yttrium indium selenide (YInSe3) (space group #11) by PBEsol -> compression modulus 25 GPa
Ag3CuRb2Fr2Te4 (space group #8) by PBEsol -> compression modulus 28 GPa